First-principles data

- five-coordinate site of α-AlF3(01-12), ligand transfer F* + B(CH3)3 → CH3* + BF(CH3)2, which hands CH3 to a top Al atom (originally bonded to 5 F), periodic surface cell, 1.92 nm² in area: r2SCAN+rVV10 Bader charge of the reacting Al atom at the transition state 2.61 e, Bader charge of the reacting F atom at the transition state -0.88 e, Bader charge of the reacting B atom at the transition state 2.04 e, Bader charge of the reacting C atom at the transition state -0.71 e